the gas-phase abstraction Ta((CH3)3CN)(N(CH3)2)3 + CH3 → Ta(CH3C(CH2)(CH3)N)(N(CH3)2)3 + CH4 was studied in ωB97X-D3(BJ), where its Hirshfeld partial charge on the Ta atom of the first product equals 0.67 e, its interatomic distance R(C-H) of the newly created bond in the second product equals 1.10 angstrom, its BO_Mayer(C–H) of the new bond in product 2 equals 1.00 and its Hirshfeld partial charge q(C) in the second product equals -0.17 e. Within ωB97X-D3(BJ), the gas-phase abstraction Ta((CH3)3CN)(N(CH3)2)3 + OH → Ta((CH3)3CN)(CH3NCH2)(N(CH3)2)2 + H2O is found to have a Hirshfeld partial charge on the Ta atom of the first product of 0.68 e, an interatomic distance R(O-H) of the newly created bond in the second product of 0.96 angstrom, a BO_Mayer(O–H) of the new bond in product 2 of 1.00 and a Hirshfeld partial charge q(O) in the second product of -0.33 e.